DFT results

When hexagonal ordered GaSe0.5S0.5 (P-6m2) is calculated with PBE+D3(BJ), the crystal density is 4.551 g/cc, the mean nearest-neighbor separation is 2.406 angstrom, the cell length a is 3.681 angstrom, the unit-cell edge length c is 15.57 angstrom and the average of the 4 shortest interatomic distances from the Ga site is 2.418 angstrom.
We ran PBEsol on trigonal ordered In0.5Ga0.5N (P3m1) and found that its electron band mass is 0.05 m_0.